Simulation summary

Sc2MnAlC (space group P4/mmm) by r2SCAN → absorption of a small sphere in water (400 to 700 nm) 14 μm²/μm³, absorption of a small sphere in water (700 to 1350 nm) 5.4 μm²/μm³